Computed values

[DFT-r2SCAN] Al6Mn (Cmcm, #63), point defect Fe_{Mn}, 1 of 4 replaced: length of lattice vector a = 7.461 angstrom, cell length b = 6.399 angstrom, cell parameter along the c axis = 8.719 angstrom, mean dopant-site bond length (CN = 10) = 2.524 angstrom, change in average atomic volume = -0.504 %
[MACE-MPA-0 (machine-learned potential)] YSiO (R-3m, #166), (11-20) surface, film thickness 9.4 Å: surface energy σ = 1.1 J m⁻²
[HSEsol] Bi2MgBa2 (Cmc21, #36), (110) surface, film thickness 14.4 Å: theoretical direct gap E_g,dir = 0.952 eV
[DFT-HSE06] ZnBr2 (I-42d, #122), (110) surface, film thickness 8.2 Å: surface energy σ = 0.2 J m⁻²